Computed values

9R-ZnS [R3m] by Stillinger-Weber (force field) -> polycrystalline shear modulus in the Voigt-Reuss-Hill approximation 22.19 GPa, VRH Young's modulus 60.89 GPa, C11 111.1 GPa, C12 64.98 GPa, C13 62.96 GPa, C33 110.8 GPa [measured: ZnS (cubic, F-43m): shear modulus 33 GPa (293 K, polycrystal average from single-crystal data); ZnS (phase not stated): Young's modulus 75 GPa (polycrystal, CVD)]
SrAu2 [P6/mmm], on the lattice of BaAu2 by PET-OMat-S (machine-learned potential) -> polycrystalline shear modulus in the Voigt-Reuss-Hill approximation 12.75 GPa, VRH Young's modulus 34.09 GPa, C11 72.31 GPa, C12 52.83 GPa, C13 12.85 GPa, C33 43.11 GPa
Y4AlBi5 [I4/m, #87] by PET-OMAD-S (machine-learned potential) -> polycrystalline shear modulus in the Voigt-Reuss-Hill approximation 26.19 GPa, VRH Young's modulus 67.74 GPa, C11 108.8 GPa, C12 30.25 GPa, C13 18.75 GPa, C33 139.1 GPa
AgCu2VSe4 [P-42m] by MACE-MPA-0 (machine-learned potential) -> polycrystalline shear modulus in the Voigt-Reuss-Hill approximation 12.53 GPa, VRH Young's modulus 32.12 GPa, C11 50.88 GPa, C12 11.41 GPa, C13 14.41 GPa, C33 39.29 GPa
In2Al5As4Sb3 [R3m, #160] by PET-OMat-S (machine-learned potential) -> polycrystalline shear modulus in the Voigt-Reuss-Hill approximation 28.24 GPa, VRH Young's modulus 71.70 GPa, C11 91.00 GPa, C12 31.21 GPa, C13 29.43 GPa, C33 105.5 GPa
MnFe5Ni6 [Cmmm, #65] by MEAM (force field) -> polycrystalline shear modulus in the Voigt-Reuss-Hill approximation 69.82 GPa, VRH Young's modulus 184.9 GPa, νH 0.324, speed of sound (longitudinal, polycrystalline) 5.712 km s⁻¹, polycrystalline transverse sound velocity 2.912 km s⁻¹, ΘD (elastic) 429.9 K
CoPt2PdSi4 [Pm, #6] by PET-OMat-S (machine-learned potential) -> polycrystalline shear modulus in the Voigt-Reuss-Hill approximation 68.46 GPa, VRH Young's modulus 181.2 GPa, νH 0.323, speed of sound (longitudinal, polycrystalline) 5.202 km s⁻¹, polycrystalline transverse sound velocity 2.659 km s⁻¹, ΘD (elastic) 365.2 K
BaSr4Mg4 [I4/mmm] by SevenNet-l3i5 (machine-learned potential) (remark: doubtful: it relaxed to a cell whose proportions differ from the given one's by over 8%) -> polycrystalline shear modulus in the Voigt-Reuss-Hill approximation 6.18 GPa, VRH Young's modulus 16.38 GPa, C11 17.72 GPa, C12 13.99 GPa, C13 14.20 GPa, C33 22.08 GPa
SrScFe4Ge4 [C2/m] by MACE-MPA-0 (machine-learned potential) -> polycrystalline shear modulus in the Voigt-Reuss-Hill approximation 39.31 GPa, VRH Young's modulus 100.5 GPa, νH 0.279, speed of sound (longitudinal, polycrystalline) 4.430 km s⁻¹, polycrystalline transverse sound velocity 2.453 km s⁻¹, ΘD (elastic) 320.0 K
Rh5Ni [P-3m1, #164] by SevenNet-l3i5 (machine-learned potential) -> polycrystalline shear modulus in the Voigt-Reuss-Hill approximation 92.85 GPa, VRH Young's modulus 248.2 GPa, C11 401.6 GPa, C12 185.4 GPa, C13 168.8 GPa, C33 431.7 GPa
C20H13Br2As [P-1] by rVV10 -> polycrystalline shear modulus in the Voigt-Reuss-Hill approximation 4.17 GPa, VRH Young's modulus 11.25 GPa, νH 0.348
MgSc2Rh [P4/mmm] by MACE-MPA-0 (machine-learned potential) -> polycrystalline shear modulus in the Voigt-Reuss-Hill approximation 24.30 GPa, VRH Young's modulus 64.80 GPa, C11 99.35 GPa, C12 60.95 GPa, C13 55.73 GPa, C33 64.44 GPa
BaAl2SnO6 [P4/mmm, #123] by SevenNet-0 (machine-learned potential) -> polycrystalline shear modulus in the Voigt-Reuss-Hill approximation 29.12 GPa, VRH Young's modulus 82.66 GPa, C11 187.1 GPa, C12 185.0 GPa, C13 128.7 GPa, C33 282.8 GPa
FeZn12 [Im-3] by PET-OMat-S (machine-learned potential) -> polycrystalline shear modulus in the Voigt-Reuss-Hill approximation 13.73 GPa, VRH Young's modulus 38.71 GPa, C11 79.57 GPa, C12 67.81 GPa, C44 23.93 GPa, νH 0.410
In2GaAlP4 [P3m1, #156] by PBEsol -> polycrystalline shear modulus in the Voigt-Reuss-Hill approximation 37.76 GPa, VRH Young's modulus 96.89 GPa, C11 127.7 GPa, C12 51.28 GPa, C13 39.07 GPa
Zr2V2C3N [R-3m, #166] by PET-MAD-S 1.6 (machine-learned potential) -> polycrystalline shear modulus in the Voigt-Reuss-Hill approximation 173.8 GPa, VRH Young's modulus 419.1 GPa, C11 451.8 GPa, C12 135.9 GPa, C13 117.8 GPa, C33 491.1 GPa
Ni4Sn3Bi [Cm, #8] by SevenNet-0 (machine-learned potential) -> polycrystalline shear modulus in the Voigt-Reuss-Hill approximation 28.07 GPa, VRH Young's modulus 77.05 GPa, νH 0.372, speed of sound (longitudinal, polycrystalline) 3.859 km s⁻¹, polycrystalline transverse sound velocity 1.741 km s⁻¹, ΘD (elastic) 223.3 K
Ca2CrO3I [P4/nmm, #129] by LDA -> polycrystalline shear modulus in the Voigt-Reuss-Hill approximation 35.03 GPa, VRH Young's modulus 87.32 GPa, C11 194.9 GPa, C12 52.51 GPa, C13 22.17 GPa, C33 50.41 GPa
KGaSnS4 [I-4, #82] by PBEsol -> polycrystalline shear modulus in the Voigt-Reuss-Hill approximation 9.93 GPa, VRH Young's modulus 25.33 GPa, C11 42.84 GPa, C12 10.04 GPa, C13 12.16 GPa
Y2ScGaN4 [Cmmm], on the lattice of Y2ScInN4 by PET-OMAD-S (machine-learned potential) -> polycrystalline shear modulus in the Voigt-Reuss-Hill approximation 74.38 GPa, VRH Young's modulus 189.6 GPa, νH 0.275, speed of sound (longitudinal, polycrystalline) 6.598 km s⁻¹, polycrystalline transverse sound velocity 3.678 km s⁻¹, ΘD (elastic) 516.5 K
SrRuCuZn [R3m, #160] by PET-OMat-S (machine-learned potential) -> polycrystalline shear modulus in the Voigt-Reuss-Hill approximation 24.28 GPa, VRH Young's modulus 63.65 GPa, C11 129.2 GPa, C12 59.50 GPa, C13 17.31 GPa, C33 84.62 GPa
Rb2TlBr3 [Immm, #71], with the lattice vectors of K2TlBr3 by PBEsol -> polycrystalline shear modulus in the Voigt-Reuss-Hill approximation 7.84 GPa, VRH Young's modulus 21.25 GPa, νH 0.355, speed of sound (longitudinal, polycrystalline) 2.689 km s⁻¹, polycrystalline transverse sound velocity 1.274 km s⁻¹
ZrRuCoGa [F-43m, #216] by MACE-MPA-0 (machine-learned potential) -> polycrystalline shear modulus in the Voigt-Reuss-Hill approximation 85.28 GPa, VRH Young's modulus 222.0 GPa, C11 278.4 GPa, C12 140.9 GPa, C44 98.51 GPa, νH 0.302
Cr3NiP4 [Cc, #9] by PET-OMat-S (machine-learned potential) -> polycrystalline shear modulus in the Voigt-Reuss-Hill approximation 100.7 GPa, VRH Young's modulus 245.7 GPa, highest zone-center phonon frequency of the computed cell 428.4 cm^-1, energy difference ΔE with respect to the Pm ordered configuration 25.28 meV atom⁻¹, νH 0.220, speed of sound (longitudinal, polycrystalline) 7.020 km s⁻¹
Li2BaCrO4 [I-42m, #121] by SevenNet-l3i5 (machine-learned potential) -> polycrystalline shear modulus in the Voigt-Reuss-Hill approximation 27.96 GPa, VRH Young's modulus 74.17 GPa, C11 118.3 GPa, C12 50.09 GPa, C13 53.91 GPa, C33 91.78 GPa
InGaAl5N7 [R3m, #160] by PET-OMAD-S (machine-learned potential) -> polycrystalline shear modulus in the Voigt-Reuss-Hill approximation 98.18 GPa, VRH Young's modulus 249.4 GPa, C11 335.6 GPa, C12 114.2 GPa, C13 85.22 GPa, C33 389.7 GPa
W2NbAl5 [I4/mmm, #139], with the lattice vectors of Ti2NbAl5 by PET-OMAD-S (machine-learned potential) -> polycrystalline shear modulus in the Voigt-Reuss-Hill approximation 55.37 GPa, VRH Young's modulus 146.4 GPa, C11 167.8 GPa, C12 127.5 GPa, C13 111.1 GPa, C33 197.5 GPa
ScAuGa [P-6m2, #187] by PET-MAD-S 1.6 (machine-learned potential) -> polycrystalline shear modulus in the Voigt-Reuss-Hill approximation 43.11 GPa, VRH Young's modulus 112.6 GPa, C11 181.4 GPa, C12 100.0 GPa, C13 57.55 GPa, C33 118.4 GPa
Ti3Ag3Pd2 [R-3m, #166] by EAM (force field) -> polycrystalline shear modulus in the Voigt-Reuss-Hill approximation 34.50 GPa, VRH Young's modulus 94.82 GPa, C11 190.7 GPa, C12 104.7 GPa, C13 85.88 GPa, C33 195.0 GPa
Pd3Au2Ga2 [C2/m, #12] by PET-OMat-S (machine-learned potential) -> polycrystalline shear modulus in the Voigt-Reuss-Hill approximation 18.65 GPa, VRH Young's modulus 52.87 GPa, νH 0.417, speed of sound (longitudinal, polycrystalline) 3.289 km s⁻¹, polycrystalline transverse sound velocity 1.240 km s⁻¹, ΘD (elastic) 164.0 K
Ba3SnO5 [P-43m, #215] by PBEsol (remark: doubtful: the cell is unstable against strain in DFT) -> polycrystalline shear modulus in the Voigt-Reuss-Hill approximation 9.75 GPa, VRH Young's modulus 27.97 GPa, C11 85.50 GPa, C12 64.83 GPa, C44 9.37 GPa, νH 0.435
Ga2Al4P3As3 [P3m1, #156] by PBEsol -> polycrystalline shear modulus in the Voigt-Reuss-Hill approximation 42.63 GPa, VRH Young's modulus 108.2 GPa, C11 140.3 GPa, C12 52.37 GPa, C13 37.81 GPa